Computed values

r²SCAN gives F_{i} diffusion in Al (path: the lowest for long-range travel) (remark: the same calculation in PBEsol missed its lab check) a lowest principal value of the migration dipole tensor, P_saddle − ⟨P_ground⟩ with the ground state averaged over its orientations (positive when it dilates the lattice) of 1.7 eV, an intermediate principal value of the saddle-point elastic dipole tensor relative to the orientation-averaged ground state (positive = expansive) of 2.7 eV and a max. principal value of the migration dipole tensor, transition state minus orientational average of the ground state (> 0 for expansion) of 2.8 eV. r²SCAN gives Ga_{i} diffusion in monoclinic ZrO2 (path: the lowest for long-range travel within one plane, charge +3) (remark: a rival form or path lies close; not checked against measurements) a lowest principal value of the migration dipole tensor, P_saddle − ⟨P_ground⟩ with the ground state averaged over its orientations (positive when it dilates the lattice) of -8.8 eV, an intermediate principal value of the saddle-point elastic dipole tensor relative to the orientation-averaged ground state (positive = expansive) of 15.0 eV and a max. principal value of the migration dipole tensor, transition state minus orientational average of the ground state (> 0 for expansion) of 19.7 eV. HSE06 predicts that the nitrogen–vacancy pair moving on the silicon sublattice in Si (path: the lowest for long-range travel, charge 0) (remark: the same calculation in r2SCAN missed its lab check) has a lowest principal value of the migration dipole tensor, P_saddle − ⟨P_ground⟩ with the ground state averaged over its orientations (positive when it dilates the lattice) of -9.7 eV, an intermediate principal value of the saddle-point elastic dipole tensor relative to the orientation-averaged ground state (positive = expansive) of 9.9 eV and a max. principal value of the migration dipole tensor, transition state minus orientational average of the ground state (> 0 for expansion) of 24.7 eV. HSE06 gives Zn_{i} diffusion in α-quartz SiO2 [#154] (path: the lowest for long-range travel along one line, charge +2) (remark: not checked against measurements) a lowest principal value of the migration dipole tensor, P_saddle − ⟨P_ground⟩ with the ground state averaged over its orientations (positive when it dilates the lattice) of -2.6 eV, an intermediate principal value of the saddle-point elastic dipole tensor relative to the orientation-averaged ground state (positive = expansive) of -1.8 eV and a max. principal value of the migration dipole tensor, transition state minus orientational average of the ground state (> 0 for expansion) of 1.9 eV. HSE06 predicts that Ru_{i} diffusion in 4H-SiC (path: the lowest for long-range travel within one plane, charge 0) (remark: a rival form or path lies close; not checked against measurements) has a lowest principal value of the migration dipole tensor, P_saddle − ⟨P_ground⟩ with the ground state averaged over its orientations (positive when it dilates the lattice) of -9.7 eV, an intermediate principal value of the saddle-point elastic dipole tensor relative to the orientation-averaged ground state (positive = expansive) of 1.9 eV and a max. principal value of the migration dipole tensor, transition state minus orientational average of the ground state (> 0 for expansion) of 26.3 eV. HSE06 gives Pd_{i} diffusion in HfZrO4 (hafnium zirconium oxide) [#7] (an ordered alloy, path: the lowest for long-range travel along one line, charge +2) (remark: a rival form or path lies close; not checked against measurements) a lowest principal value of the migration dipole tensor, P_saddle − ⟨P_ground⟩ with the ground state averaged over its orientations (positive when it dilates the lattice) of -10.4 eV, an intermediate principal value of the saddle-point elastic dipole tensor relative to the orientation-averaged ground state (positive = expansive) of 5.8 eV and a max. principal value of the migration dipole tensor, transition state minus orientational average of the ground state (> 0 for expansion) of 26.6 eV. r²SCAN predicts that B_{i} diffusion in zincblende SiGe (an ordered alloy, path: the lowest for long-range travel, charge +1) (remark: a rival form or path lies close; not checked against measurements) has a lowest principal value of the migration dipole tensor, P_saddle − ⟨P_ground⟩ with the ground state averaged over its orientations (positive when it dilates the lattice) of -9.9 eV, an intermediate principal value of the saddle-point elastic dipole tensor relative to the orientation-averaged ground state (positive = expansive) of -7.7 eV and a max. principal value of the migration dipole tensor, transition state minus orientational average of the ground state (> 0 for expansion) of 10.0 eV. GGA-PBEsol gives the magnesium–vacancy pair moving on the molybdenum sublattice in Mo (path: the lowest for long-range travel) (remark: a rival form or path lies close; this method missed its lab check) a lowest principal value of the migration dipole tensor, P_saddle − ⟨P_ground⟩ with the ground state averaged over its orientations (positive when it dilates the lattice) of -4.2 eV, an intermediate principal value of the saddle-point elastic dipole tensor relative to the orientation-averaged ground state (positive = expansive) of 0.5 eV and a max. principal value of the migration dipole tensor, transition state minus orientational average of the ground state (> 0 for expansion) of 3.1 eV. r²SCAN predicts that the calcium–vacancy pair moving on the aluminum sublattice in AlN (aluminum nitride) (path: the lowest for long-range travel within one plane, charge -4) (remark: the pair may not be bound; not checked against measurements) has a lowest principal value of the migration dipole tensor, P_saddle − ⟨P_ground⟩ with the ground state averaged over its orientations (positive when it dilates the lattice) of -12.5 eV, an intermediate principal value of the saddle-point elastic dipole tensor relative to the orientation-averaged ground state (positive = expansive) of 0.3 eV and a max. principal value of the migration dipole tensor, transition state minus orientational average of the ground state (> 0 for expansion) of 6.3 eV. r²SCAN gives Ni migration by the interstitial mechanism in C [Fd-3m] (path: the lowest for long-range travel, charge 0) (remark: this method missed its lab check) a lowest principal value of the migration dipole tensor, P_saddle − ⟨P_ground⟩ with the ground state averaged over its orientations (positive when it dilates the lattice) of -19.8 eV, an intermediate principal value of the saddle-point elastic dipole tensor relative to the orientation-averaged ground state (positive = expansive) of -7.9 eV and a max. principal value of the migration dipole tensor, transition state minus orientational average of the ground state (> 0 for expansion) of 14.7 eV. HSE06 predicts that the boron–vacancy pair moving on the indium sublattice in InP (indium phosphide) (path: the lowest for long-range travel, charge -3) (remark: the same calculation in r2SCAN missed its lab check) has a lowest principal value of the migration dipole tensor, P_saddle − ⟨P_ground⟩ with the ground state averaged over its orientations (positive when it dilates the lattice) of 2.9 eV, an intermediate principal value of the saddle-point elastic dipole tensor relative to the orientation-averaged ground state (positive = expansive) of 6.4 eV and a max. principal value of the migration dipole tensor, transition state minus orientational average of the ground state (> 0 for expansion) of 14.3 eV. r²SCAN gives the nitrogen–vacancy pair moving on the oxygen sublattice in wurtzite BeO [#186] (path: the lowest for long-range travel within one plane, charge +1) (remark: a rival form or path lies close; not checked against measurements) a lowest principal value of the migration dipole tensor, P_saddle − ⟨P_ground⟩ with the ground state averaged over its orientations (positive when it dilates the lattice) of -7.3 eV, an intermediate principal value of the saddle-point elastic dipole tensor relative to the orientation-averaged ground state (positive = expansive) of 3.6 eV and a max. principal value of the migration dipole tensor, transition state minus orientational average of the ground state (> 0 for expansion) of 9.0 eV. GGA-PBEsol predicts that Na_{i} diffusion in cubic BAs [#216] (path: the lowest for long-range travel, charge +1) (remark: not checked against measurements) has a lowest principal value of the migration dipole tensor, P_saddle − ⟨P_ground⟩ with the ground state averaged over its orientations (positive when it dilates the lattice) of -8.8 eV, an intermediate principal value of the saddle-point elastic dipole tensor relative to the orientation-averaged ground state (positive = expansive) of 8.6 eV and a max. principal value of the migration dipole tensor, transition state minus orientational average of the ground state (> 0 for expansion) of 8.6 eV. GGA-PBEsol gives H_{i} diffusion in CaF2 (calcium fluoride) [#225] (path: the lowest for long-range travel, charge -1) (remark: a rival form or path lies close; not checked against measurements) a lowest principal value of the migration dipole tensor, P_saddle − ⟨P_ground⟩ with the ground state averaged over its orientations (positive when it dilates the lattice) of 0.7 eV, an intermediate principal value of the saddle-point elastic dipole tensor relative to the orientation-averaged ground state (positive = expansive) of 2.9 eV and a max. principal value of the migration dipole tensor, transition state minus orientational average of the ground state (> 0 for expansion) of 3.6 eV. GGA-PBEsol predicts that Si migration by the vacancy mechanism in theta-Al2O3 [C2/m] (path: the lowest for long-range travel along one line, on Al's site, paired with a vacancy of Al, charge -2) (remark: a rival form or path lies close; not checked against measurements) has a lowest principal value of the migration dipole tensor, P_saddle − ⟨P_ground⟩ with the ground state averaged over its orientations (positive when it dilates the lattice) of -9.7 eV, an intermediate principal value of the saddle-point elastic dipole tensor relative to the orientation-averaged ground state (positive = expansive) of -3.8 eV and a max. principal value of the migration dipole tensor, transition state minus orientational average of the ground state (> 0 for expansion) of 13.6 eV. r²SCAN predicts that B migration by the interstitial mechanism in C54 TiSi2 [Fddd] (path: the lowest for long-range travel along one line) (remark: not checked against measurements) has a lowest principal value of the migration dipole tensor, P_saddle − ⟨P_ground⟩ with the ground state averaged over its orientations (positive when it dilates the lattice) of -0.8 eV, an intermediate principal value of the saddle-point elastic dipole tensor relative to the orientation-averaged ground state (positive = expansive) of 4.7 eV and a max. principal value of the migration dipole tensor, transition state minus orientational average of the ground state (> 0 for expansion) of 8.5 eV. RPBE gives Re migration by the vacancy mechanism in rock-salt TiN [Fm-3m] (path: the lowest for long-range travel, on Ti's site, paired with a vacancy of Ti) (remark: a rival form or path lies close; not checked against measurements) a lowest principal value of the migration dipole tensor, P_saddle − ⟨P_ground⟩ with the ground state averaged over its orientations (positive when it dilates the lattice) of 4.7 eV, an intermediate principal value of the saddle-point elastic dipole tensor relative to the orientation-averaged ground state (positive = expansive) of 8.5 eV and a max. principal value of the migration dipole tensor, transition state minus orientational average of the ground state (> 0 for expansion) of 26.9 eV. HSE06 predicts that Sn migration by the vacancy mechanism in bixbyite In2O3 [Ia-3] (path: the lowest for long-range travel, on In's site, paired with a vacancy of In, charge -2) (remark: a rival form or path lies close; not checked against measurements) has a lowest principal value of the migration dipole tensor, P_saddle − ⟨P_ground⟩ with the ground state averaged over its orientations (positive when it dilates the lattice) of -5.0 eV, an intermediate principal value of the saddle-point elastic dipole tensor relative to the orientation-averaged ground state (positive = expansive) of 3.7 eV and a max. principal value of the migration dipole tensor, transition state minus orientational average of the ground state (> 0 for expansion) of 7.8 eV. HSE06 predicts that As_{i} diffusion in MgO (magnesium oxide) (path: the lowest for long-range travel, charge +3) (remark: not checked against measurements) has a lowest principal value of the migration dipole tensor, P_saddle − ⟨P_ground⟩ with the ground state averaged over its orientations (positive when it dilates the lattice) of -7.5 eV, an intermediate principal value of the saddle-point elastic dipole tensor relative to the orientation-averaged ground state (positive = expansive) of 7.1 eV and a max. principal value of the migration dipole tensor, transition state minus orientational average of the ground state (> 0 for expansion) of 13.3 eV. r²SCAN gives F_{i} diffusion in alpha-quartz GeO2 (path: the lowest for long-range travel along one line, charge -1) (remark: a rival form or path lies close; not checked against measurements) a lowest principal value of the migration dipole tensor, P_saddle − ⟨P_ground⟩ with the ground state averaged over its orientations (positive when it dilates the lattice) of -3.8 eV, an intermediate principal value of the saddle-point elastic dipole tensor relative to the orientation-averaged ground state (positive = expansive) of -3.4 eV and a max. principal value of the migration dipole tensor, transition state minus orientational average of the ground state (> 0 for expansion) of 0.3 eV. r²SCAN predicts that B_{i} diffusion in body-centered cubic Ta (path: the lowest for long-range travel) (remark: the same calculation in PBEsol missed its lab check) has a lowest principal value of the migration dipole tensor, P_saddle − ⟨P_ground⟩ with the ground state averaged over its orientations (positive when it dilates the lattice) of -8.0 eV, an intermediate principal value of the saddle-point elastic dipole tensor relative to the orientation-averaged ground state (positive = expansive) of 4.0 eV and a max. principal value of the migration dipole tensor, transition state minus orientational average of the ground state (> 0 for expansion) of 4.0 eV. GGA-PBEsol predicts that K migration by the interstitial mechanism in diamond-cubic Ge [Fd-3m] (path: the lowest for long-range travel, charge +1) (remark: the same calculation in r2SCAN missed its lab check) has a lowest principal value of the migration dipole tensor, P_saddle − ⟨P_ground⟩ with the ground state averaged over its orientations (positive when it dilates the lattice) of -9.1 eV, an intermediate principal value of the saddle-point elastic dipole tensor relative to the orientation-averaged ground state (positive = expansive) of 7.4 eV and a max. principal value of the migration dipole tensor, transition state minus orientational average of the ground state (> 0 for expansion) of 7.4 eV. GGA-PBEsol predicts that H_{i} diffusion in m-HfO2 (path: the lowest for long-range travel within one plane, charge +1) (remark: a rival form or path lies close; not checked against measurements) has a lowest principal value of the migration dipole tensor, P_saddle − ⟨P_ground⟩ with the ground state averaged over its orientations (positive when it dilates the lattice) of -3.8 eV, an intermediate principal value of the saddle-point elastic dipole tensor relative to the orientation-averaged ground state (positive = expansive) of 1.5 eV and a max. principal value of the migration dipole tensor, transition state minus orientational average of the ground state (> 0 for expansion) of 6.4 eV. HSE06 gives Al_{i} diffusion in anatase TiO2 (path: the lowest for long-range travel, charge +3) (remark: not checked against measurements) a lowest principal value of the migration dipole tensor, P_saddle − ⟨P_ground⟩ with the ground state averaged over its orientations (positive when it dilates the lattice) of -3.4 eV, an intermediate principal value of the saddle-point elastic dipole tensor relative to the orientation-averaged ground state (positive = expansive) of -1.8 eV and a max. principal value of the migration dipole tensor, transition state minus orientational average of the ground state (> 0 for expansion) of 4.4 eV. HSE06 gives P_{i} diffusion in sinoite (Si2N2O) (path: the lowest for long-range travel along one line, charge -1) (remark: not checked against measurements) a lowest principal value of the migration dipole tensor, P_saddle − ⟨P_ground⟩ with the ground state averaged over its orientations (positive when it dilates the lattice) of -8.1 eV, an intermediate principal value of the saddle-point elastic dipole tensor relative to the orientation-averaged ground state (positive = expansive) of -6.1 eV and a max. principal value of the migration dipole tensor, transition state minus orientational average of the ground state (> 0 for expansion) of -0.4 eV. GGA-PBEsol gives the tungsten–vacancy pair moving on the platinum sublattice in Pt (path: the lowest for long-range travel) (remark: this method missed its lab check) a lowest principal value of the migration dipole tensor, P_saddle − ⟨P_ground⟩ with the ground state averaged over its orientations (positive when it dilates the lattice) of 0.1 eV, an intermediate principal value of the saddle-point elastic dipole tensor relative to the orientation-averaged ground state (positive = expansive) of 4.7 eV and a max. principal value of the migration dipole tensor, transition state minus orientational average of the ground state (> 0 for expansion) of 14.0 eV. r²SCAN gives Sb_{i} diffusion in beta-Ga2O3 (path: the lowest for long-range travel along one line, charge +3) (remark: a rival form or path lies close; not checked against measurements) a lowest principal value of the migration dipole tensor, P_saddle − ⟨P_ground⟩ with the ground state averaged over its orientations (positive when it dilates the lattice) of -2.6 eV, an intermediate principal value of the saddle-point elastic dipole tensor relative to the orientation-averaged ground state (positive = expansive) of 10.1 eV and a max. principal value of the migration dipole tensor, transition state minus orientational average of the ground state (> 0 for expansion) of 19.7 eV. RPBE predicts that the vanadium–vacancy pair moving on the gold sublattice in Au (path: the lowest for long-range travel) (remark: the same calculation in PBEsol missed its lab check) has a lowest principal value of the migration dipole tensor, P_saddle − ⟨P_ground⟩ with the ground state averaged over its orientations (positive when it dilates the lattice) of 1.1 eV, an intermediate principal value of the saddle-point elastic dipole tensor relative to the orientation-averaged ground state (positive = expansive) of 1.5 eV and a max. principal value of the migration dipole tensor, transition state minus orientational average of the ground state (> 0 for expansion) of 6.5 eV. r²SCAN gives Nb migration by the vacancy mechanism in Nb [Im-3m] (path: a nearest-neighbour hop) (remark: an unconfirmed saddle; the same calculation in PBEsol missed its lab check) a lowest principal value of the migration dipole tensor, P_saddle − ⟨P_ground⟩ with the ground state averaged over its orientations (positive when it dilates the lattice) of -7.0 eV, an intermediate principal value of the saddle-point elastic dipole tensor relative to the orientation-averaged ground state (positive = expansive) of 2.9 eV and a max. principal value of the migration dipole tensor, transition state minus orientational average of the ground state (> 0 for expansion) of 2.9 eV. r²SCAN predicts that rhodium diffusion via vacancies in Rh (path: a nearest-neighbour hop) (remark: the same calculation in PBEsol missed its lab check) has a lowest principal value of the migration dipole tensor, P_saddle − ⟨P_ground⟩ with the ground state averaged over its orientations (positive when it dilates the lattice) of -0.4 eV, an intermediate principal value of the saddle-point elastic dipole tensor relative to the orientation-averaged ground state (positive = expansive) of 2.6 eV and a max. principal value of the migration dipole tensor, transition state minus orientational average of the ground state (> 0 for expansion) of 13.7 eV. HSE06 predicts that Cl_{i} diffusion in cubic BN (path: the lowest for long-range travel, charge +1) (remark: not checked against measurements) has a lowest principal value of the migration dipole tensor, P_saddle − ⟨P_ground⟩ with the ground state averaged over its orientations (positive when it dilates the lattice) of -23.3 eV, an intermediate principal value of the saddle-point elastic dipole tensor relative to the orientation-averaged ground state (positive = expansive) of -9.3 eV and a max. principal value of the migration dipole tensor, transition state minus orientational average of the ground state (> 0 for expansion) of 22.4 eV. RPBE predicts that the aluminum–vacancy pair moving on the copper sublattice in Cu (path: the lowest for long-range travel) (remark: a rival form or path lies close; the same calculation in PBEsol missed its lab check) has a lowest principal value of the migration dipole tensor, P_saddle − ⟨P_ground⟩ with the ground state averaged over its orientations (positive when it dilates the lattice) of -0.7 eV, an intermediate principal value of the saddle-point elastic dipole tensor relative to the orientation-averaged ground state (positive = expansive) of -0.1 eV and a max. principal value of the migration dipole tensor, transition state minus orientational average of the ground state (> 0 for expansion) of 5.1 eV.